Calculated properties

formula, case, theory, remark, result
fragmentation of surface-bound Ir(CH2CHCH2)3 into surface-bound Ir(CH2CHCH2)2 and CH2CHCH2 on the (111) face of iridium initially covered by 1.9 CH2CHCH2/nm², slab area 1.61 × 10⁻¹⁴ cm² per cell, harmonic transition-state theory on rev-vdW-DF2, "this method missed its lab check on clean surfaces' barriers; may be too fast, as any rise to the separated fragments isn't counted", log10 of the forward rate constant in s⁻¹ at 200 °C 6.8; log10 of the forward rate constant in s⁻¹ at 300 °C 8.0; log10 of the forward rate constant in s⁻¹ at 400 °C 8.9
"layered hexagonal AlN alloyed with B and Gd (4.17% and 4.17% of the cation sublattice, respectively), flat layers imposed", "zero external stress, random alloy modelled by one Al44B2Gd2N48 SQS", r2SCAN+rVV10, -, cell volume normalised by the number of cation sites 19.90 Å³; c/a 1.299
third transition state in the aqueous cleavage of the Si-N bond of SiF3-NHSiH3 (a cluster model of silicon nitride) by HF2⁻ with NH4⁺, "3 further explicit waters, etchant at 1 mol/L, its parts already together, associative path; at this point: Si-O forms", ωB97M-V/SMD//B3LYP-D4, -, Wiberg bond order between the central Si and the leaving N 0.49; q_IAO(central Si) 2.05 e; IAO-derived partial atomic charge on the N being displaced -0.96 e; Wiberg bond order (WBO) of the forming silicon–oxygen bond 0.04
gaseous c-C5HF7, "name: 1,3,3,4,4,5,5-heptafluorocyclopentene", binary-encounter-Bethe (BEB) theory on G0W0 levels//ωB97X-D3(BJ), not checked against measurements, electron kinetic energy at the ionisation cross-section peak (E_peak) 111 eV